Computed values

1. gas-phase reaction SeH(hmds) → Se + SiMe3(NHSiMe3), hmds: bis(trimethylsilyl)amido: ωB97M(2)//PBE0-D3(BJ) (remark: not checked against measurements; the products need a change of spin) Δ‡H at 298 K (one step) 139.8 kJ/mol
2. sinoite (disilicon dinitride oxide), O-on-N antisite paired with a B-on-Si substitution, charge state 0: r2SCAN meta-GGA (remark: such values missed their lab check) O 1s EB(defective) − EB(pristine) in the initial-state picture for an atom 3.4 Å from the defect centre 0.10 eV, mean initial-state N 1s binding energy shift of 2 atoms at 3.6 Å from the defect centre, relative to the pristine crystal 0.02 eV, O 1s EB(defective) − EB(pristine) in the initial-state picture for an atom 3.6 Å from the defect centre 0.05 eV